## adsorbate-free Ir(111), surface Ir atom (bonded to 9 Ir, and to C of the adsorbate; 0.2 Å above the adsorbate-free surface's top heavy atom) beside reacted HCHO (split into CHO (on Ir) and H (on Ir)), surface coverage 0.98 nm⁻²
r²SCAN+rVV10 results
remark: other products may be lower
minimum Ir–Ir bond length: 2.72 Å
maximum bond distance r_max(Ir–Ir): 2.81 Å
surface–adsorbate Ir–C bond length: 1.95 Å